First-principles data

HISS gives N_O point defect close to the interface of amorphous Al<sub>2</sub>O<sub>3</sub> on amorphous InGa<sub>3</sub>Zn<sub>2</sub>O<sub>8</sub> (1.1 Å into the amorphous InGa3Zn2O8 from interface 1, at a site bonded to 2 Ga + 1 In) (remark: one site in one model; includes a wider rearrangement of the stack; not converged with the cell's size; the same calculation in HSE06 missed its lab check) an ε(+3/+2) − E<sub>VBM</sub>, a-InGa<sub>3</sub>Zn<sub>2</sub>O<sub>8</sub> of 2.57 eV and an ε(+2/-1) − E<sub>VBM</sub>, a-InGa<sub>3</sub>Zn<sub>2</sub>O<sub>8</sub> of 2.75 eV.

hybrid DFT (HSE06) gives In on Hf's site near the interface of amorphous HfO2 on amorphous InGa3Zn2O8 (5.7 Å into the amorphous HfO2 from interface 1, at a site bonded to 7 O) (remark: one site in one model; a metastable level; involves a charge at which the stack's own anions bond to each other; this method missed its lab check) an ε(+1/0) − E<sub>VBM</sub>, a-InGa<sub>3</sub>Zn<sub>2</sub>O<sub>8</sub> of 2.12 eV, an E<sub>c</sub> − E(+1/0), amorphous InGa<sub>3</sub>Zn<sub>2</sub>O<sub>8</sub> of 0.74 eV, an ε(+1/0) − E<sub>VBM</sub>, a-HfO<sub>2</sub> of 1.60 eV and an E<sub>c</sub> − E(+1/0), amorphous HfO<sub>2</sub> of 3.95 eV.